## monoclinic Sr₂Pt₂Al₃ (#12)
r2SCAN results
Sr–neighbour distance averaged over the 15 closest atoms: 3.497 Å